Ir(CH2CHCH2)(CO)3* + O* → Ir(CH2CHCH)(CO)3* + OH* on Ir(111) (7.4 O/nm² precoverage), 1.61 nm² cell
functional: rev-vdW-DF2
remark: this method missed its lab check on clean surfaces' barriers; a ligand is bound by another atom than usual; an adsorbed state may be short-lived; the barrier may be far too high, as the path may not begin at the reactant's lowest pose
reaction barrier referenced to the separately adsorbed reactants: 1.70 eV

clean InP(110), N atom (bonded to 2 C and Hf, and to In of the surface) of intact adsorbed HfCp(NMe2)3, coverage 0.68 per nm²
functional: r²SCAN on r²SCAN+rVV10 geometries
Bader charge on N in the ground state: -1.27 e
N Bader charge (core-hole state, incl. hole charge): -1.21 e
extra electrons in the adsorbate's Bader volumes with the core hole relative to the ground state (overestimate of charge transfer): 0.25